{"formula": "Al2Cu7O10", "sg": "C2/m, No. 12", "xc": "r2SCANh", "net magnetic moment [μB per atom]": 0.05}
{"formula": "Bi4SbS7", "sg": "Cm", "xc": "r2SCAN+rVV10", "net magnetic moment [μB per atom]": 0.00}
{"formula": "Ni7Sc3B2", "sg": "P63/mmc, No. 194", "xc": "PBEsol", "net magnetic moment [μB per atom]": 0.00}
{"formula": "Ba12BiV7O32", "sg": "Cm, No. 8", "xc": "r2SCAN", "net magnetic moment [μB per atom]": 0.00}
{"formula": "Cu5NiMn6O16", "sg": "C2221", "xc": "r2SCAN+U", "net magnetic moment [μB per atom]": 0.54}
{"formula": "CaCs2F4", "sg": "I4/mmm, No. 139", "xc": "r2SCAN+rVV10", "net magnetic moment [μB per atom]": 0.00}
{"formula": "HfAs2O5", "sg": "Pbcn", "xc": "r2SCAN", "net magnetic moment [μB per atom]": 0.00}
{"formula": "YAl2", "sg": "Fd-3m", "xc": "PBEsol", "net magnetic moment [μB per atom]": 0.00}
{"formula": "Ti9C2O4", "sg": "P-3c1", "xc": "r2SCAN", "net magnetic moment [μB per atom]": 0.00}
{"formula": "Ti4AlGe2AsO16", "sg": "Pmma, No. 51", "xc": "r2SCAN", "net magnetic moment [μB per atom]": 0.00}
{"formula": "strontium metaborate", "sg": "Pbcn, No. 60", "xc": "PBEsol", "net magnetic moment [μB per atom]": 0.00}
{"formula": "SnYBaP3", "sg": "Cmcm, No. 63", "xc": "r2SCAN+rVV10", "net magnetic moment [μB per atom]": 0.00}
{"formula": "Zn2BeS3", "sg": "Cmc21", "xc": "r2SCAN+rVV10", "net magnetic moment [μB per atom]": 0.00}
{"formula": "V2TiC3", "sg": "C2/m, No. 12", "xc": "r2SCAN", "net magnetic moment [μB per atom]": 0.00}
{"formula": "Cs2Zn5Te6", "sg": "P-4m2", "xc": "r2SCAN+rVV10", "net magnetic moment [μB per atom]": 0.00}
{"formula": "Zn2GaO5B", "sg": "Pbam, No. 55", "xc": "r2SCAN", "net magnetic moment [μB per atom]": 0.00}